First-principles data

We ran ωB97M-V/SMD//B3LYP-D4 on the first transition state in the aqueous oxidation of the Ge-Ge bond of Ge(OH)F2-GeH3 (a cluster model of germanium) by HO2⁻ (3 further explicit waters, etchant at 1 mol/L, multistep oxidation; at this point: Ge-O forms and Ge-Ge breaks) and found that its Ge–Ge(leaving group) Wiberg bond index is 0.89, its net atomic charge of the germanium centre from intrinsic atomic orbitals is 1.44 e and its intrinsic atomic orbital (IAO) charge of the departing germanium is 0.31 e.

We ran LC-ωPBE-D3(BJ)/SMD//B3LYP-D4 with no outer waters on the aqueous conversion of [CoBr(H2O)5]²⁺ (octahedral, singlet) to [CoBr(H2O)5]²⁺ (octahedral, quintet) (remark: not checked against measurements; a species may have a lower form) and found that its standard Gibbs energy difference (products − reactants) at 25 °C is 32.3 kJ/mol.

We ran r²SCAN+rVV10 on the band of the C-H stretch of CH bonded to two C and Ru (4 modes per cell) at the reacting site after the step Si-H* + Ru(EtCp)(dmpd) → Si-Ru(EtCp)* + Hdmpd (dmpd = 2,4-dimethylpentadienyl) on Si(100)-(2×1):H with one H bonded to each Si of every dimer (A_cell = 1.2 nm²) (remark: not checked against measurements; the product may have lower forms) and found that its absolute IR intensity A per cell (E-field perpendicular to the surface) is 1.5 km/mol.

We ran r²SCAN+rVV10 on zinc blende GaN co-doped with 12.5% Li and 25% Si on the cation sites (fully relaxed, single Ga30Si12Li6N48 SQS) and found that its V/N_cation is 21.31 Å³.